Simulation summary

Compound  System  Theory  Remark  Result
adsorbed RhH(PF3)4 on Al/Rh-terminated RhAl(110)  -  RPBE//rev-vdW-DF2  the same calculation in rev-vdW-DF2 missed its lab check  adsorption energy (negative values indicate binding) 0.34 eV; formation energy taking Rh(s), HF(g), PH3(g) and H2(g) as the reference states -5.26 eV
an isolated pair of neutral Mg and I atoms  lowest electronic state found, relative to the separate atoms  scalar-relativistic r²SCAN  not checked against measurements  pair interaction energy at an interatomic distance of 1.8 Å 4.064 eV; pair interaction energy at an interatomic distance of 2 Å 0.197 eV; pair interaction energy at an interatomic distance of 2.2 Å -1.634 eV; pair interaction energy at an interatomic distance of 2.4 Å -2.366 eV
zinc–germanium neutral-atom pair in isolation  lowest-energy spin-unrestricted solution found  scalar-relativistic r²SCAN  -  ⟨S²⟩ value at R = 2 Å 2.01; ⟨S²⟩ value at R = 2.2 Å 2.01
an O vacancy near the interface of SiO2 on GaN(1-100)  1.4 Å into the amorphous SiO2 from interface 2, at a site bonded to 2 Si  HSE  one site in one model; a metastable level; this method missed its lab check  defect level (+1/0) above EV of a-SiO2 2.39 eV; (+1/0) charge transition level below the CBM of amorphous SiO2 5.08 eV
hydroxylated monoclinic ZrO2 (-111) surface with a bridging OH density of 4.5 nm⁻²  tricarbonyl(trimethylenemethane)ruthenium adsorbed on a full inhibitor layer of butylphosphonic acid (bound by BuPO3H2 + OH* → PC4H10O3* + H2O; 4.5 per nm²), less one molecule per cell,, 1.33 nm² periodic slab model  r²SCAN+rVV10  not checked against measurements; the reference layer relaxed to a lower form  adsorption energy of the intact molecule, negative when bound -0.59 eV
bare W(110)  Mo(CO)6 adsorbed on a full inhibitor layer of 2,2,6,6-tetramethyl-3,5-heptanedione (enol) (bound by Hthd → C11H19O2* + ½ H2; 1.3 per nm²), 1.48 nm² cell  rev-vdW-DF2//r²SCAN+rVV10  not checked against measurements; it binds more strongly between the inhibitors; its electronic state is in doubt  adsorption energy of the intact molecule, negative when bound -0.42 eV
NO adlayer on the N/Ti-terminated TiN(100) surface  periodic surface cell of 1.07 square nanometres  rev-vdW-DF2  not checked against measurements  mean energy of adsorption per adsorbed species at 0.9 nm⁻² (more negative = stronger binding, zero = unbound) -1.90 eV; mean energy of adsorption per adsorbed species at 3.7 nm⁻² (more negative = stronger binding, zero = unbound) -1.65 eV; mean energy of adsorption per adsorbed species at 7.5 nm⁻² (more negative = stronger binding, zero = unbound) -1.64 eV; mean energy of adsorption per adsorbed species at 9.3 nm⁻² (more negative = stronger binding, zero = unbound) -1.63 eV; mean energy of adsorption per adsorbed species at 11.2 nm⁻² (more negative = stronger binding, zero = unbound) -1.63 eV; mean energy of adsorption per adsorbed species at 15.8 nm⁻² (more negative = stronger binding, zero = unbound) -1.35 eV
monoclinic (P21/c) Hf0.5Zr0.5O2 with Fe on 6.25% of the cation sites and compensating vacancies on 1.56% of the O sites  stress-free, one quasi-random Hf15Zr15Fe2O63 cell  HSE  not checked against measurements  calculated bandgap energy (counting any defect levels) 3.79 eV